crystal	space group	system	theory	remark	result
the reaction CCCC* → CCC* + C* on Si-terminated CoSi2(111)	-	-	harmonic transition-state theory on optB88-vdW//rev-vdW-DF2	the same calculation in rev-vdW-DF2 missed its lab check on barriers; the surface itself rearranges; the saddle has no imaginary mode on a rigid slab	log10(k_1/s⁻¹), forward step, T = 200 °C -5.5; log10(k_1/s⁻¹), forward step, T = 300 °C -2.2; log10(k_1/s⁻¹), forward step, T = 400 °C 0.1; log10 of the reverse rate constant in s⁻¹ at 300 °C, per site at unit coverages 9.1
ordered Hf0.5Zr0.5O2	Cmmm	Zn incorporated on the Zr sublattice	DD-RSH-CAM	-	nearest-neighbour Zn–O distance, charge state +3 1.86 angstrom; off-center distance of the Zn dopant, charge state +3 1.49 angstrom; nearest-neighbour Zn–O distance, charge state +2 1.88 angstrom; off-center distance of the Zn dopant, charge state +2 1.18 angstrom; nearest-neighbour Zn–O distance, charge state -1 2.08 angstrom; off-center distance of the Zn dopant, charge state -1 0.13 angstrom